DFT results

compound & case & functional & remark & result \\
\hline
amorphous oxide of Ga and Zn in the atomic ratio 1:1 & Zn atom (bonded to 4 O; 2.22 Å from the defect) at interstitial H (charge -1; as a hydroxyl; nearest metals Zn at 2.2 Å, Zn at 2.5 Å, Ga at 2.7 Å, Ga at 2.8 Å and Ga at 3.0 Å) & LAK on r2SCAN geometries & such values missed their lab check; a learned potential made the glass; metals trap two of the electrons & C_Q (e²qQ/h) of ⁶⁷Zn 26.2 MHz \\
inward diffusion of O at the Al-terminated θ-CuAl2(001) surface & the most weakly bound atom of an adsorbed layer of 5.5 O atoms/nm² (4 per cell), with the others left on the surface, from its most stable site up to 2.15 Å deep to that 2.15 to 5 Å deep & RPBE on rescaled rev-vdW-DF2 geometries & not checked against measurements; not the effective barrier, as the route passes a lower minimum that would trap the atom & energy of the saddle point relative to the starting site, without zero-point energy 1.45 eV \\
perovskite CaTiO₃:Bi,Sc (1 Bi_Ca + 1 Sc_Ti per 8 f.u.) & SQS, no configurational averaging, zero stress, space group: P1, pseudocubic axes: a ≤ b ≤ c & GGA-PBEsol & not checked against measurements; the perovskite cell's tilts and polarity may come from its cation order; functionals disagree on how polar it is; the cell is polar, so this may be a frozen ferroelectric's response; includes local shifts around the defects & ionic polarization calculated from formal charges 12.9 μC cm⁻² \\
clean Co(0001) & adsorbed product of the step SiH3* → SiH2* + H* (earlier: SiH4 dissociates at its bond to H), adsorbed at a surface density of 1.19 × 10¹⁴ per cm² & r2SCAN on r2SCAN+rVV10 geometries & the product may have lower forms & work function after adsorption 4.59 eV \\